Computed values

PBEsol predicts that ordered Mg0.25Cd0.75O in Cmmm, #65 (Imma order) has a V/N of 12 A^3/atom.
MACE-MPA-0 (machine-learned potential) gives ordered Cu2HgSn0.5Ge0.5O4 in Amm2, #38 a V/N of 14 A^3/atom.